First-principles data

cubic SrTiO3 [No. 221], sodium substituting for titanium (NaTi), best-case growth conditions for incorporation, μ_Na = -1.91 eV and μ_Ti = -8.87 eV with the elemental standard states as zero by r²SCAN with HSE06 band edges + a polaron self-interaction correction (remark: not checked against measurements) → energy of formation for net charge -2 with the electron chemical potential at the VBM 5.79 eV
zinc-blende AlP, nickel substituting for aluminum (NiAl), best-case growth conditions for incorporation, μ_Ni = -0.66 eV and μ_Al = -1.19 eV with the elemental standard states as zero by r²SCAN with HSE06 band edges (remark: an unsure finite-size correction; not checked against measurements) → energy of formation for net charge -3 with the electron chemical potential at the VBM 8.58 eV